Calculated properties

We ran GGA-PBE on orthorhombic Ta$_7$Re$_3$Ni$_6$B$_2$ (space group Amm2) and found that its mean atomic volume is 13.6 A^3/atom.